Calculated properties

We ran rev-vdW-DF2 on r2SCAN+rVV10 geometries on one Pt atom on free-standing pristine monolayer InSe (remark: not checked against measurements) and found that its trans-sheet penetration energy barrier measured from the deepest adsorption or binding site is 1.88 eV.

When the gas-phase reaction HfCl4 + C6H5OH → Hf(OC6H5)Cl3 + HCl (second reactant: a molecular model of a phenolic hydroxyl; surface modeled: an oxidised carbon mask, or a resist) is calculated with ωB97X-D3(BJ), the reaction entropy change ΔS at 298 K and a pressure of 1 bar is 3.5 J/(mol K) and the zero-point vibrational energy contribution to the heat of reaction is -12.6 kJ mol⁻¹.

When an O atom (neighbours In at 2.13 Å (which has 6 O), In at 2.16 Å (6 O), In at 2.16 Å (6 O), In at 2.18 Å (6 O)) in amorphous In-Ga-O with In:Ga = 3:1 (no defects, quench #1) is calculated with r2SCAN ΔSCF (remark: not checked against measurements; a learned potential made the glass), the O 1s binding energy relative to the average for oxygen in the defect-free film is 0.27 eV.

We ran ωB97M-V//ωB97X-D3(BJ) on gaseous SnMeI2 (name: diiodo(methyl)tin) and found that its contribution of tin 5p atomic orbitals to the molecular orbital that loses an electron on vertical ionization is 35 %, its contribution of iodine 5p atomic orbitals to the molecular orbital that loses an electron on vertical ionization is 32 %, its contribution of tin 5s atomic orbitals to the molecular orbital that loses an electron on vertical ionization is 18 %, its contribution of carbon 2p atomic orbitals to the molecular orbital that loses an electron on vertical ionization is 9 % and its root-mean-square radius of the orbital emptied on vertical ionisation is 2.3 angstrom.

When the gas-phase dipolar dissociation e⁻ + Mo(C2H4)(CO) → Mo(CO)⁻ + C2H4⁺ + e⁻ is calculated with PBE0-D3(BJ)//ωB97X-D3(BJ) (remark: not checked against measurements; a ground state's spin is unsure), the minimum energy thermochemically required for the reaction at 0 K is 11.13 eV.

We ran r2SCAN+rVV10//rev-vdW-DF2 on AlFI(a) → AlI(a) + F(a) on CoAl(110)-Al/Co (remark: the same calculation in rev-vdW-DF2 missed its lab check; a bond is so stretched that an adsorbate may be little more than its pieces; the slab's lower magnetic state isn't used) and found that its Ea from the adsorbed reactant is 1.60 eV.

We ran PBE0-D3(BJ)/SMD//B3LYP-D4 with no outer waters on the aqueous conversion of [Cu(C6H15NO3)(H2O)]⁺ (roughly tetrahedral, singlet, ligand bound by 2 alcohol OH and 1 amine N, protonated at alcohol O and coordinated alcohol O ×2) to [Cu(C6H15NO3)]⁺ (tetrahedral, singlet, ligand bound by 3 alcohol OH and 1 amine N, protonated at coordinated alcohol O ×3) (balanced by liquid water; ligand, in any protonation state: triethanolamine) (remark: not checked against measurements) and found that its standard-state Gibbs free energy change (25 °C) is 16.5 kJ mol⁻¹.

When an unsupported r-HfO2(111) film (R3, 5 cation layers) (indexed on a 5.1 × 5.1 × 5.1 Å cell, with 2 H2O taken up on each face per 44 Å² cell, faces named by its polarization as cut) is calculated with r2SCAN+rVV10 (remark: not checked against measurements; the film left that phase as it relaxed, and what it became depends on the search), the mean Bader charge of the cations in cation layer 1 from the face the polarization points toward is 2.66 e, the mean Bader charge of the cations in cation layer 2 from the face the polarization points toward is 2.66 e, the mean Bader charge of the cations in cation layer 3 from the face the polarization points toward is 2.66 e, the mean Bader charge of the cations in cation layer 4 from the face the polarization points toward is 2.66 e and the mean Bader charge of the cations in cation layer 5 from the face the polarization points toward is 2.66 e.

We ran transition-state theory on optB88-vdW//r2SCAN+rVV10 on (cyclopentadienyl)tris(dimethylamido)hafnium adsorbed on a full inhibitor layer of butanoic acid (bound by nPrCOOH + OH* → C4H7O2* + H2O; 3.4 per nm²) on a-SiO2 with an OH site density of 4.1 sites/nm² (1.45 nm² periodic slab model) (remark: not checked against measurements; one patch of a glass that a learned potential made; the slab has a lower form; with estimated vibrations) and found that its activation energy of non-dissociative desorption at 250 °C (Arrhenius) is 1.08 eV, its common logarithm of k_des in s⁻¹ for the molecularly adsorbed species leaving intact at 150 °C is 6.2, its common logarithm of k_des in s⁻¹ for the molecularly adsorbed species leaving intact at 250 °C is 8.7 and its common logarithm of k_des in s⁻¹ for the molecularly adsorbed species leaving intact at 350 °C is 10.3.

We ran RPBE//rev-vdW-DF2 on the reaction MoCpN(CO)2* → MoCpN(CO)* + CO* on Mo(110) (remark: this method puts whole depositions too far uphill) and found that its reaction energy E_rxn, non-interacting separate adsorbates is 0.33 eV.

When the cleavage of the Si–O bond by aqueous F⁻ in the Si(OH)2F-OSi(OH)3 cluster model of SiO2 (1 M etchant, 3 more waters treated explicitly, associative channel) is calculated with ωB97M-V/C-PCM//B3LYP-D4 (remark: this method missed its lab check), the complexation free energy at 25 °C (reactant complex minus separated reactants) is -16.6 kJ mol⁻¹, the first transition-state free energy referenced to the reactants at infinite separation (silicon–fluorine bond formation, 25 °C) is 6.2 kJ mol⁻¹, the Gibbs free energy of the intermediate (adduct) relative to the separated reactants at 25 °C is -16.9 kJ mol⁻¹, the ΔG‡(TS2) with respect to the separated reactants for Si–O bond scission at 25 °C is 43.7 kJ mol⁻¹ and the relative Gibbs energy of the post-reaction complex (25 °C, separated reactants as zero) is -6.1 kJ mol⁻¹.

When the reaction Si-O + H2O → Si-OH + H-O of one molecule with one Si-O bond in non-crystalline Si4O5N2 (attack on Si bonded to 4 O, cleaving one typical 1.62 Å bond to O that bridges 2 Si at 128°) is calculated with r2SCAN+rVV10 (remark: a learned potential made the glass; other bonds change too), the zero-point energy correction to the reaction energy (relative to the free gas and the empty glass) is 0.11 eV.